Computed values

When an O atom (bonded to 1 In and 3 Zn; 3.25 Å from the defect) at interstitial H (charge -1; as H on metal; nearest metals Ga at 1.7 Å, Zn at 1.7 Å, Zn at 2.8 Å, Ga at 3.1 Å and Zn at 3.2 Å) in amorphous InGaZnO4 is calculated with DFT-r2SCAN (remark: not checked against measurements; a learned potential made the glass; usually not the lowest form at this charge; without the cell's charged background, about 0.2 eV higher per unit of positive charge; with the core hole its sign may differ), the O 1s binding energy shift in the initial-state approximation, relative to the O mean in the pristine film is -0.41 eV and the initial-state contribution to the O 1s binding energy shift, referenced to the same atom with no defect present is 0.26 eV.
We ran r²SCAN+rVV10 on one Ar atom in amorphous SiO2 (at one cell's lowest site, centred 3.12 Å from the nearest atom of the undisturbed glass, closest contact Ar to O 3.15 Å, at rest) (remark: a learned potential made the glass) and found that its argon partial charge from Bader analysis is 0.00 e, its max. glass-atom displacement is 0.05 Å and its strain energy E$_{strain}$ of the host glass is 0.00 eV.